With PET-MAD-S 1.6 (machine-learned potential), we obtain for Cd₄S₃Se (I4/mmm) a formation energy of -0.72 eV/atom. With DFT-r2SCAN, we obtain for Hg₂Pt₃ (P-3m1) a lowest optical phonon at the zone centre (negative if imaginary) of 31.44 cm⁻¹. With HSE06+BSE, we obtain for Sn3HfO8 (P-4m2) (at 2.5 GPa) a refractive index at 589 nm with excitons of 1.955. With DFT-r2SCAN, we obtain for NiNbTi (I4mm) a volume of 15.1 Å³/atom. Calculations on Zn₅Ni₄Ag (P4/mmm) with MACE-MPA-0 (machine-learned potential) (remark: without LO-TO splitting) yield a highest zone-center phonon of 221 cm-1. Calculations on MoNb₅ (Cmmm) with HSE12+SOC yield a density of states within about 0.2 eV of the Fermi level of 0.735 states/eV per atom. With DFT-HSE06, we obtain for Hg₃Cd₄S₆Se (R3m) (P = 1 GPa) a calculated smallest direct gap of 0.679 eV. Calculations on MgZrRh (P4/nmm) with DFT (LDA) yield a formation energy of -0.54 eV/atom. With rMS-RPBEl, we obtain for HfNa₂F₆ (P-31m) an electron effective mass of 0.60 m_e. Calculations on CaB₂GeO₆ (R-3) with DFT-HSE06 yield a formation energy of -2.49 eV/atom. With DFT-r2SCAN, we obtain for In2S3 (C2/m) (+1% biaxial strain in the (001) plane) an energy relative to the unstrained cell of 1.620 meV/atom and a mean in-plane stress, positive in tension of 1.088 GPa. With DFT-r2SCAN, we obtain for LuLaCsF₇ (Amm2) a calculated band gap of 6.60 eV.